Simulation summary

Er-substituted Pbca Hf0.5Zr0.5O2 (antipolar orthorhombic), Er/(all cations) = 6.25%, compensating O vacancy site fraction = 1.56%, fully relaxed, single Hf15Zr15Er2O63 SQS; r2SCAN+rVV10; mean q_B(Er) 2.20 e; mean q_B(Hf) 2.73 e; mean q_B(Zr) 2.69 e; mean q_B(O) -1.36 e